Calculated properties

[PBE0-D3(BJ)//ωB97X-D3(BJ)] product-side complex along the gas-phase abstraction path from WF₆ + CH₃ to WF₅ + CH₃F, 2S+1 = 2 (remark: not checked against measurements; strong spin-orbit coupling is left out): ΔH(298 K) relative to separated reactants = -19.5 kJ/mol
[r2SCAN] beta-Si₃N₄, defect pair of an interstitial O atom and an interstitial H atom, q = +1, point group C1: H...N separation between the hydrogen of the defect and the closest acceptor it points towards = 2.044 Å, O–H bond length at the defect = 0.980 Å, net μ_spin = 0 Bohr magnetons
[r2SCAN+rVV10] bare Cu(111), reaction [C4H9S]* + Hf(MeCp)2Me(OMe) → Me* + [C4H9S]Hf(MeCp)2(OMe)* (Hf(MeCp)2Me(OMe) = methoxo(methyl)bis(methylcyclopentadienyl)hafnium) at a full inhibitor layer of butanethiol (bound by BuSH → C4H9S* + ½ H2; 6.1 per nm²), 1.48 nm² cell (remark: not checked against measurements; a product has no bond to the surface, and might desorb; a surface atom is drawn up, over an unknown barrier): final-state energy with products adsorbed, relative to reactants at infinite separation = 1.35 eV
[r2SCAN] Ce-substituted Pca2₁ Hf₀.₅Zr₀.₅O₂, 6.25% of cation sites, (111)-oriented film at -2% epitaxial strain, biaxial, one Hf₁₅Zr₁₅Ce₂O₆₄ special quasirandom structure, uniform switching through the Pbcm phase, oxygen ions passing through the cation planes (remark: not checked against measurements): polarisation switching barrier = 144.2 meV per formula unit, E_reversed − E_initial (dopants fixed in place) = 6.2 meV per formula unit, spontaneous polarization Ps (half the switched charge along c) = 68.0 μC cm⁻²
[r2SCAN] Ga₂O₃ with an amorphous structure, H atom (neighbours Ga at 1.69 Å (which has 4 O), Ga at 1.69 Å (3 O); nearest O at 2.52 and 2.60 Å) at an O vacancy holding one H (charge 0; as H on metal; the missing O was bonded to 3 Ga; nearest metals Ga at 1.7 Å, Ga at 2.0 Å, Ga at 2.2 Å, Ga at 3.0 Å and Ga at 3.4 Å) (remark: a learned potential made the glass; this form is never the stable one in HSE06): Ns↑ − Ns↓ in the atom's PAW sphere = 0.029 electrons
[LDA on r2SCAN geometries] C (No. 227), shear displacement of 1/2[1-10] across the (111) slip plane, on the shuffle plane, slip plane stretched equibiaxially by 2% (remark: not checked against measurements): unstable SFE with both in-plane and out-of-plane relaxation = 9175 mJ/m²
[rev-vdW-DF2//r2SCAN+rVV10] Pt (111), bare, reaction Ru(PhEt)(Et-chd) → C16H21Ru* + H* (by C-H scission; Ru(PhEt)(Et-chd) = (1-ethyl-1,4-cyclohexadiene)(ethylbenzene)ruthenium), slab cell with a surface area of 1.07 nm² (remark: r2SCAN+rVV10 missed its lab check on barriers; crowded by its periodic images; its electronic state is in doubt; the adsorbed molecule has a nearly broken bond): Ea from the adsorbed state = 0.88 eV
[rev-vdW-DF2] the reaction cyclo[C(CH2CH3)(SiI2)CHCHCHCH]* → cyclo[C(CH2CH3)(SiI)CHCHCHCH]* + I* on Ni/Si-terminated NiSi(111) (remark: not checked against measurements): reaction energy E_rxn, non-interacting separate adsorbates = -0.47 eV